dolomite-type SrSn(BO$_{3}$)$_{2}$ / HSE06 / calculated energy band gap: 5.85 eV
Y$_{17}$Zr$_{6}$TiO$_{36}$ (P1) / r2SCANh / calculated energy band gap: 1.42 eV
MgHgZn2Se4 (I-42m) / HSEsol / calculated energy band gap: 1.89 eV
CsHf$_{2}$I$_{9}$ (P2/c) / r2SCAN+rVV10 / calculated energy band gap: 2.29 eV